the gas-phase ion-pair formation e⁻ + SiH3(SMe) → SiH2(SMe)⁺ + H⁻ + e⁻ by B2GP-PLYP-D3(BJ)//ωB97X-D3(BJ) (remark: not checked against measurements) → thermochemical threshold energy at 0 K 10.10 eV
gas-phase electron-impact dissociative ionization C<sub>2</sub>F<sub>3</sub>Cl + e⁻ → F⁺ + CFClCF + 2e⁻, parent molecule: chlorotrifluoroethylene by B2GP-PLYP-D3(BJ)//ωB97X-D3(BJ) (remark: this method's mean absolute error is over its lab check's limit) → thermochemical threshold energy at 0 K 22.74 eV
the gas-phase dissociative electron attachment e⁻ + TiCl3(NSi2H6) → TiCl3 + NSi2H6⁻ by B2GP-PLYP-D3(BJ)//ωB97X-D3(BJ) (remark: not checked against measurements) → thermochemical threshold energy at 0 K 1.18 eV
gas-phase electron-impact dissociative ionization OsBr<sub>2</sub> + e⁻ → Br⁺ + OsBr + 2e⁻ by B2GP-PLYP-D3(BJ)//ωB97X-D3(BJ) (remark: not checked against measurements; includes a large, rough spin-orbit shift) → thermochemical threshold energy at 0 K 15.23 eV
gas-phase electron-impact dissociative ionization AsCl<sub>2</sub>Br + e⁻ → Cl⁺ + AsClBr + 2e⁻ by r2SCAN-D4//ωB97X-D3(BJ) (remark: not checked against measurements) → thermochemical threshold energy at 0 K 16.17 eV
gas-phase dissociative electron attachment e⁻ + AlCl2(NEtMe) → AlCl2⁻ + NEtMe by CCSD(T)//ωB97X-D3(BJ) (remark: not checked against measurements) → thermochemical threshold energy at 0 K 1.71 eV
the gas-phase dissociative electron attachment e⁻ + FSO3H → HOSFO + O⁻, parent molecule: fluorosulfonic acid by PBE0-D3(BJ)//ωB97X-D3(BJ) (remark: not checked against measurements) → thermochemical threshold energy at 0 K 2.96 eV
the gas-phase ion-pair formation e⁻ + HfH4 → HfH3⁺ + H⁻ + e⁻ by r2SCAN-D4//ωB97X-D3(BJ) (remark: not checked against measurements) → thermochemical threshold energy at 0 K 10.04 eV
gas-phase DEA pathway from CF<sub>3</sub>CH<sub>2</sub> to the fragment anion CH<sub>2</sub>⁻ and its neutral counterpart CF<sub>3</sub>, parent molecule: 2,2,2-trifluoroethyl radical by CCSD(T)//ωB97X-D3(BJ) (remark: not checked against measurements) → thermochemical threshold energy at 0 K 3.94 eV
the gas-phase dissociative electron attachment e⁻ + ZnEt(OEt) → Zn(OEt) + C2H5⁻ by B2GP-PLYP-D3(BJ)//ωB97X-D3(BJ) (remark: not checked against measurements) → thermochemical threshold energy at 0 K 3.24 eV
gas-phase electron-impact dissociative ionization PClBr<sub>2</sub> + e⁻ → Br⁺ + PClBr + 2e⁻ by B2GP-PLYP-D3(BJ)//ωB97X-D3(BJ) (remark: not checked against measurements) → thermochemical threshold energy at 0 K 14.21 eV
gas-phase ion-pair formation e⁻ + SiH2Et → SiH2⁻ + C2H5⁺ + e⁻ by B2GP-PLYP-D3(BJ)//ωB97X-D3(BJ) (remark: not checked against measurements) → thermochemical threshold energy at 0 K 9.68 eV